DFT results

When tetragonal AgRaLiAs₂ in I-4m2 is calculated with r2SCAN+SOC, the computed band gap is 0.0 eV.
We ran HSE06 on orthorhombic Cu₃Co₃Pt₂ in C222 (remark: doubtful: the cell isn't fully relaxed) and found that its computed band gap is 0.0 eV.
We ran HSE06 on orthorhombic TiGe₂O₆ in C222 and found that its computed band gap is 5.9 eV.
We ran HSE06 on a (101)-cut slab of platinum silicide (~8 Å thick) and found that its computed band gap is 0.0 eV.
We ran HSE06 on the monoclinic ZnSc₆Se₅ (010) surface in C2/m (11.4 Å thick film) and found that its computed band gap is 0.0 eV.
We ran HISS on the trigonal InSnRbCl₆ (11-20) surface in P312 (7.0 Å thick film) and found that its computed band gap is 5.1 eV.
When orthorhombic Al₁₀NiCo₃Ti₂ in Amm2 is calculated with HSE06, the computed band gap is 0.0 eV.
We ran HSEsol on orthorhombic GaIn₂Ba in Amm2 and found that its computed band gap is 0.0 eV.
When a sheet of MgBrAt in C2/m (2 layers) is calculated with HSEsol, the computed band gap is 3.7 eV.
We ran HISS on the trigonal RhCsSe₂ (11-20) surface in P-3m1 (7.7 Å thick film) and found that its computed band gap is 1.6 eV.
When a sheet of Sb2SSeI2 in Pm (2 layers) is calculated with TASK, the computed band gap is 1.8 eV.
We ran r2SCAN+rVV10 on the rhombohedral In₂Au₂Ni₃ (0001) surface in R-3m (6.7 Å thick film) and found that its computed band gap is 0.0 eV.
When the orthorhombic SnCuNb (010) surface in Pnma (5.8 Å thick film) is calculated with r2SCAN, the computed band gap is 0.0 eV.
We ran optB86b-vdW on BaZrP2 in R-3m and found that its computed band gap is 0.0 eV.
When Cs2La2SnPbF12 in P3 is calculated with B3LYP, the computed band gap is 5.9 eV.
When tetragonal OsCs₂O₄ in I-42m is calculated with HSE06, the computed band gap is 2.6 eV.